Q: What does DFT (LDA) give for orthorhombic mercuric oxide (remark: doubtful: it includes the strain energy of another functional's geometry)?
A: The energy difference ΔE with respect to the P3221 phase is -3.02 meV/atom.